Computed values

Crystal & Space group & System & Theory & Remark & Result \\
\hline
TaNb5P6 & #38 & -1% biaxial strain in the (100) plane & GGA-PBEsol & - & DOS within ~0.4 eV of E_F 0.297 states/eV per atom; energy relative to the unstrained structure 2.980 meV per atom; average in-plane normal stress (+ tensile, − compressive) -3.026 GPa \\
ZrCo2Al & #123 & P4/mmm order with 67% unlike pairs & HSE & - & DOS within ~0.4 eV of E_F 0.241 states/eV per atom; DOS spin polarization near E_F 55.34 %; largest single-site spin moment (m_max) 1.140 μ_B \\
Cr3Zn3O8 & #166 & on the lattice of Mo3Zn3O8 & r²SCAN & - & DOS within ~0.4 eV of E_F 0.456 states/eV per atom; DOS spin polarization near E_F 99.95 %; largest single-site spin moment (m_max) 2.609 μ_B \\
V2Pt2Se7Te & P3m1 & no spin & HSE06+D3(BJ) & - & DOS within ~0.4 eV of E_F 0.345 states/eV per atom \\
Ta2OsIr2NiZn2 & #21 & at 10 GPa & GGA-PBEsol & - & DOS within ~0.4 eV of E_F 0.405 states/eV per atom \\
ordered Hf0.5Ti0.5Fe2 & #164 & - & optB88-vdW & doubtful & DOS within ~0.4 eV of E_F 0.986 states/eV per atom; DOS spin polarization near E_F -11.22 %; largest single-site spin moment (m_max) 1.823 μ_B \\
MnTaMoIr & #216 & - & rVV10 & - & DOS within ~0.4 eV of E_F 0.774 states/eV per atom; DOS spin polarization near E_F 48.83 %; largest single-site spin moment (m_max) 3.013 μ_B; E_MAE (easy axis > 0) 0.000 meV per atom; K_u 0.000 MJ/m³; element-resolved orbital moment for the most magnetic element 0.091 μ_B \\
Sr12Ag2TlIn & #65 & - & optB88-vdW & - & DOS within ~0.4 eV of E_F 0.910 states/eV per atom \\